low-cristobalite SiO2(101) (single-silanol coverage: 4.9 nm⁻²), band of the torsion of CH3 bonded to C (mixed with the skeletal bend at N bonded to two C and Si; rock of CH3 bonded to C; one mode per cell) at the reacting site after the step O-SiMe3* + SiH2(NEt2)2 → O-SiH2(NEt2)* + SiMe3(NEt2) (earlier: SiMe3(NMe2) binds at O-H and loses NMe2 as HNMe2), 1.6 nm² supercell by GGA-PBEsol (remark: not checked against measurements; the product may have lower forms; less sure, as it couples to atoms that were held; rough, from few k-points) → infrared intensity (per cell, summed over both in-plane directions) 1.1 km/mol